Computed values

Task: estimate the BLYP result for an Al-for-vanadium substitution (Al_V) in nickel orthovanadate (Cmce) (sublattice concentration 1/4).
Answer: net magnetic moment of the simulation cell (spin only) 10 μB and maximum atom-resolved spin moment 1.489 μB

Task: estimate the DFT (r2SCAN) result for a neutral Te monovacancy (V_Te) (site 1 of 2) in ordered ZnS0.5Se0.25Te0.25 (P3m1) (48-atom cell, chemical potentials of the pure elements).
Answer: formation energy E_f 2.24 eV

Q: What does WC give for the (101) surface of V8W (I4/mmm) (11.3 Å slab) (remark: doubtful: it includes the strain energy of another functional's geometry)?
A: The specific surface energy is 3.04 J/m².

Task: estimate the r2SCAN+D4 result for a two-dimensional crystal of GaAlSe3 (Cmc21) (N = 3 layers).
Answer: E_vac − E_CBM 3.98 eV

Task: estimate the r2SCANh result for a neutral S monovacancy (V_S) in ordered GaSe0.75S0.25 (Pmn21) (32 atoms/cell).
Answer: calculated largest spacing between adjacent energy levels near the Fermi level 0.950 eV and calculated ε(lowest unoccupied) − ε(highest occupied) 0.950 eV

Q: What does DFT (PBEsol) give for a neutral Ge-on-Se antisite in La5GeSe4 (I4/m) (30-atom cell, from the pure elements)?
A: The formation energy E_f is 2.24 eV.

Task: estimate the AM05 result for a Ge-for-B substitution (Ge_B) in magnesium boronitride (P4/mmm) (sublattice concentration 1/8) (remark: doubtful).
Answer: net magnetic moment of the simulation cell (spin only) 0.004 μB and maximum atom-resolved spin moment 0.004 μB

Q: What does hybrid DFT (HSE06) give for trititanium aluminide (Pm-3n)?
A: The electronic DOS in a window of about ±0.4 eV centered on the Fermi energy is 0.933 states/eV per atom.

Q: What does DFT (PBEsol) give for Ta2Mo2CN (P-3m1)?
A: The lowest zone-centre optic mode frequency (negative when imaginary) is 68.19 1/cm.

Q: What does DFT (PBEsol) give for the (0001) surface of BaPb3 (R-3m) (5.7 Å slab)?
A: The workfunction is 2.74 eV.

Task: estimate the HSE06+D3(BJ) result for neutral H at an interstitial site (H_i) in HfPt4Se10 (P-3m1) (45-atom cell, chemical potentials of the pure elements) (remark: doubtful: it includes the strain energy of another functional's geometry).
Answer: formation energy E_f 0.99 eV

Task: estimate the r2SCAN+SOC result for the (001) surface of Zr4CuSe4S4 (F-43m) (5.2 Å slab) (remark: doubtful: it includes the strain energy of another functional's geometry).
Answer: specific surface energy 0.52 J/m²

Q: What does r2SCAN+D3(BJ) give for a neutral P-on-S antisite defect (P_S) in CaPS3 (R-3) (40-atom cell, chemical potentials of the pure elements)?
A: The formation energy E_f is 2.72 eV.

Q: What does DFT (PBEsol) give for a neutral Mg-on-Pd antisite in Mg5Pd (P4/mmm) (24-atom cell)?
A: The electronic DOS in a window of about ±0.4 eV centered on the Fermi energy is 0.395 states/eV per atom.

Q: What does DFT (r2SCAN) give for a Nb-for-Ti substitution (Nb_Ti) in Ti2Rh (I4/mmm) (with 5.56% niobium)?
A: The electronic DOS in a window of about ±0.4 eV centered on the Fermi energy is 0.555 states/eV per atom.

Task: estimate the MACE-MPA-0 (machine-learned potential) result for a neutral Cr monovacancy (V_Cr) in CrNiN2 (I-42d) (32-atom cell, chemical potentials of the pure elements).
Answer: formation energy E_f 3.18 eV

Q: What does hybrid DFT (HSE06) give for a neutral W monovacancy (V_W) in WMn2 (Fd-3m) (24 atoms/cell)?
A: The electronic DOS in a window of about ±0.4 eV centered on the Fermi energy is 0.783 states/eV per atom.

Task: estimate the DFT (r2SCAN) result for a Ga-for-Ge substitution (Ga_Ge) in TiMnCoGe (F-43m) (sublattice concentration 1/8) (remark: doubtful: two programs disagree under PBEsol).
Answer: net magnetic moment of the simulation cell (spin only) 0.396 μB

Task: estimate the MACE-MPA-0 (machine-learned potential) result for RbK2ReO4 (I-4).
Answer: elastic modulus C44 7.30 GPa, VRH Poisson's ratio 0.327, longitudinal sound velocity vl (polycrystalline) 3.149 km s⁻¹, transverse acoustic velocity vT in polycrystalline form 1.597 km s⁻¹ and Debye temperature ΘD from the average sound velocity 195.3 K

Task: estimate the DFT (r2SCAN) result for a neutral Zr-on-Cu antisite defect (Zr_Cu) in Zr2CuAs4 (P-4m2) (28 atoms/cell).
Answer: electronic DOS in a window of about ±0.4 eV centered on the Fermi energy 0.298 states/eV per atom

Task: estimate the DFT (r2SCAN) result for a F-for-O substitution (F_O) (4-fold site) in BaPr2CuO5 (P4/mbm) (sublattice concentration 1/20).
Answer: electronic DOS in a window of about ±0.4 eV centered on the Fermi energy 0.340 states/eV per atom, spin polarization near the Fermi level 99.63 %, net magnetic moment of the simulation cell (spin only) 13 μB and maximum atom-resolved spin moment 1.753 μB

Task: estimate the hybrid DFT (HSE06) result for the (001) surface of Ti6CO2 (Pnnm) (17.8 Å film).
Answer: workfunction 3.03 eV

Task: estimate the DFT (PBEsol) result for a Ca-for-Pu substitution (Ca_Pu) in PuNiGa (P31m) (sublattice concentration 1/9) (remark: not the ground state).
Answer: electronic DOS in a window of about ±0.4 eV centered on the Fermi energy 2.032 states/eV per atom, spin polarization near the Fermi level 70.94 %, net magnetic moment of the simulation cell (spin only) 39.88 μB and maximum atom-resolved spin moment 4.589 μB

Q: What does hybrid DFT (HSE06) give for a Pb-for-Ag substitution (Pb_Ag) in LaAu4Ag2 (I4/mmm) (with 12.5% lead)?
A: The electronic DOS in a window of about ±0.4 eV centered on the Fermi energy is 0.364 states/eV per atom.